BaScLiSSe₂ in Cmcm, orthorhombic, +2% biaxial strain parallel to (100), zero out-of-plane strain | DFT-HSE06 | theoretical band gap 2.18 eV
RhAl₇ in P4/mmm, tetragonal | TPSS | volume 15.3 Å³ per atom
LaAg₃Ga in I4mm, tetragonal | DFT-PBEsol | volume 20.9 Å³ per atom
SrCaAu2Ga2 in P-3m1, -0.75% uniaxial strain along [1-100] | DFT-r2SCAN | density of states within about 0.2 eV of the Fermi level 0.507 states/eV per atom | energy relative to the unstrained cell 0.519 meV/atom | uniaxial stress, positive in tension -0.786 GPa
Ba₃ZrAl₂O₉ in P3̄m1, trigonal | DFT-PBEsol | elastic constant C33 258.8 GPa | elastic constant C44 69.34 GPa | highest zone-centre vibration of the computed cell 712.0 cm⁻¹ | Poisson's ratio (Hill average) 0.290 | longitudinal speed of sound in a polycrystal 6.390 km/s | transverse speed of sound in a polycrystal 3.475 km/s
MoRu₃Si₄ in R3, rhombohedral | SevenNet-l3i5 (machine-learned potential) | energy of formation -0.61 eV per atom
Ta₁₀MoW in C2/m, monoclinic | DFT-r2SCAN | volume 17.6 Å³ per atom
Cu₂CdGeSe₂S₂ in P1, triclinic | DFT-PBEsol | shear modulus (Hill average) 26.56 GPa | Young's modulus (Hill average) 70.92 GPa | highest zone-centre vibration of the computed cell 335.9 cm⁻¹ | energy of mixing from Cu2CdGeSe4 and Cu2CdGeS4 in the I-4 structure 2.644 meV/atom | Poisson's ratio (Hill average) 0.335 | longitudinal speed of sound in a polycrystal 4.502 km/s